Simulation summary

- Re5RuN2 (space group P2/m): r2SCAN incompressibility 396 GPa
- MgHf2N3F (space group R-3m): r2SCAN+rVV10 calculated electronic band gap 1.61 eV
- Na₃GeTeSe₂ (space group P2₁/c): r2SCAN+rVV10 energy relative to competing phases 13 meV/atom
- Ta₃S₄ (space group P3m1): r2SCAN+rVV10 density 9.41 g/cm³, energy relative to competing phases 104 meV/atom, cohesive energy of the solid 6.41 eV atom⁻¹, N(EF) 0.35 per eV per atom
- Zr4CN3 (space group P63/mmc): r2SCAN density 7.07 g/cm³, energy relative to competing phases 32 meV/atom, cohesive energy of the solid 7.30 eV atom⁻¹, N(EF) 0.29 per eV per atom
- rhombohedral K2Sn2O3 (space group R-3m): r2SCAN+rVV10 total magnetic moment per atom 0.00 μB per atom
- Sc₂ZrN₃(110) surface (space group I4/mmm): r2SCAN WF 2.12 eV
- Ba₃GeTe₅ (space group I4/mcm): r2SCAN+rVV10 G-modulus 17 GPa, Young's modulus of elasticity 42 GPa
- CaMn₂O₄ (space group Fddd): r2SCANh ΔHf -2.46 eV atom⁻¹
- ZnSc₂O₄ (space group Fd-3m): r2SCANh calculated smallest direct gap 4.62 eV, density 4.40 g/cm³, energy relative to competing phases 40 meV/atom
- Y₃V₄O₁₂ (space group P2₁): r2SCAN density 5.14 g/cm³, energy relative to competing phases 74 meV/atom, cohesive energy of the solid 6.57 eV atom⁻¹
- Zr₁₃Hg₆N₈(0001) surface (space group P-3m1): r2SCAN (remark: on (0001), next to Hg) r2SCAN energy of H₂O fragments coadsorbed on neighboring sites 0.51 eV